PET-MAD-S 1.6 (machine-learned potential) run on Ag4CuSc in R3m (remark: doubtful: the cell and its end members may not have kept one structure) finished: ΔE_mix vs. F-43m ScCu5 and F-43m ScAg5 = 7.600 meV atom⁻¹
GGA-PBEsol run on Ag3Cu2Sc in Imm2 (remark: doubtful: the cell and its end members may not have kept one structure) finished: ΔE_mix vs. F-43m ScCu5 and F-43m ScAg5 = -4.505 meV atom⁻¹